First-principles data

1. Ce2Pt2In (P4/mbm): r2SCAN (remark: doubtful: the average over energy may be far from the value at the Fermi level itself, and can even change the other way) electronic DOS in a window of about ±0.4 eV centered on the Fermi energy 2.724 states/eV per atom
2. Fe4MnSi7 (I4/mmm), pair arrangement: intermediate: rVV10 electronic DOS in a window of about ±0.4 eV centered on the Fermi energy 0.434 states/eV per atom, spin polarization near the Fermi level 18.31 %, net spin magnetisation per cell 7.915 μ_B, largest atomic spin magnetic moment 3.074 μ_B
3. Hf2TaMoSi2 (Pmc21), neutral molybdenum antisite on the hafnium site (9-fold site), simulation box of 24 atoms: r2SCAN electronic DOS in a window of about ±0.4 eV centered on the Fermi energy 0.353 states/eV per atom
4. Rh2CuAl8 (C2/m), Si substituting for Al (13-fold site), 1 in 24: OFR2 electronic DOS in a window of about ±0.4 eV centered on the Fermi energy 0.269 states/eV per atom
5. MgCu5Ga2 (P4/mmm): LDA electronic DOS in a window of about ±0.4 eV centered on the Fermi energy 0.248 states/eV per atom
6. SnCoGe (F-43m), arsenic atom occupying a germanium lattice site, 1 out of 8: PBEsol electronic DOS in a window of about ±0.4 eV centered on the Fermi energy 0.528 states/eV per atom
7. SrCaRhAgN (Pmmm): PBEsol electronic DOS in a window of about ±0.4 eV centered on the Fermi energy 0.383 states/eV per atom, VRH shear modulus G 39.10 GPa, Young's modulus E in the Hill approximation 100.2 GPa, ΔE_mix vs. P4/mmm Ca2RhAgN and P4/mmm Sr2RhAgN 15.29 meV atom⁻¹, Poisson's ratio (Voigt–Reuss–Hill average) 0.281, longitudinal sound speed in the polycrystalline material 4.699 km s⁻¹
8. Zr3RuFe2 (P4/mmm): r2SCAN electronic DOS in a window of about ±0.4 eV centered on the Fermi energy 0.753 states/eV per atom, spin polarization near the Fermi level -28.31 %, largest atomic spin magnetic moment 1.885 μ_B
9. Y6Ga2Al (P-62m), neutral yttrium vacancy (11-fold site), simulation box of 27 atoms: HSE06 electronic DOS in a window of about ±0.4 eV centered on the Fermi energy 0.821 states/eV per atom
10. AgCu4Al3 (P3m1), gold atom occupying a copper lattice site (next to 6 Al and 6 Cu), 25% Au doping: GAM electronic DOS in a window of about ±0.4 eV centered on the Fermi energy 0.283 states/eV per atom
11. BaGa2Ge2 (Cmcm), neutral Ge interstitial, 30-atom cell: OFR2 electronic DOS in a window of about ±0.4 eV centered on the Fermi energy 0.223 states/eV per atom
12. Ta2VRh (P42/mmc), W substituting for Ta, 1 in 16: HSE12s electronic DOS in a window of about ±0.4 eV centered on the Fermi energy 0.599 states/eV per atom
13. La2Cu3PtGe4 (P-4m2), neutral germanium vacancy (site 1 of 3), simulation box of 30 atoms: HSE06 electronic DOS in a window of about ±0.4 eV centered on the Fermi energy 0.346 states/eV per atom
14. Ba3Pt7Ga2 (C2/m): HSE06 electronic DOS in a window of about ±0.4 eV centered on the Fermi energy 0.303 states/eV per atom
15. MgNb2C (Cm): LDA (remark: doubtful: the average over energy may be far from the value at the Fermi level itself, and can even change the other way) electronic DOS in a window of about ±0.4 eV centered on the Fermi energy 0.635 states/eV per atom
16. LaPrMo4Si4C2 (I4/mmm): v2-sregTM electronic DOS in a window of about ±0.4 eV centered on the Fermi energy 0.510 states/eV per atom